Computed values

compound; symmetry; case; theory; remark; result
Sn at the grain boundary of a Σ7 (321)[-111] symmetric tilt bicrystal of bcc Mo; -; on Mo sites, solute coverage 1.08 atoms/nm²; r2SCAN + Landauer transport; "this method missed its lab check on pure metals' clean boundaries; may not be converged"; "solute-induced increase in specific grain boundary resistance 0.060 fΩ m²; specific resistance 0.827 fΩ m²; mean electron reflectivity 49.6 %; Landauer conductance divided by cross-sectional area 0.6005 ×10¹⁵ S/m²"
TaN; P-62m; tantalum-site bismuth (Bi_Ta), lowest-energy inequivalent site; RPBE on r2SCAN geometries; "not checked against measurements; may not be converged with the cell's size"; Bi impurity formation energy, referenced to bulk Bi and bulk Ta 5.08 eV
B1 PbSe; -; phosphorus in an interstitial position (P_i); DD-RSH-CAM; this charge state isn't settled; "shortest P–Se bond length, q = +3 2.23 angstrom; shortest P–Se bond length, q = 0 2.18 angstrom; shortest P–Se bond length, q = -1 2.20 angstrom"
NiAl; Pm-3m; free-standing [100] nanowire (d = 2.33 nm), 104-atom Al52Ni52 repeat unit, axial transport at 300 K, atomic-sphere projection; r²SCAN; -; G_undercoordinated/G_total (ballistic) 44.0 %